Computed values

With r²SCAN on r²SCAN+rVV10 geometries, we obtain for a surface O atom (bonded to 2 Zr, and to Br of the adsorbate; 0.1 Å above the adsorbate-free surface's top heavy atom) beside reacted Br2 (split into Br (on Zr) and Br (on O and Zr)) on bare monoclinic ZrO2(-111) (coverage 0.75 per nm²) (remark: other products may be lower) a ground-state Bader charge of O of -1.01 e and a Bader charge on core-ionised O, counting the hole's positive charge of -0.67 e.